Computed values

Sb2 Sr1 (space group #11) / HSE06 with spin-orbit coupling / HSE06 band gap including spin–orbit coupling 0.07 eV / E_inv (HSE06, negative for inverted bands) -0.70 eV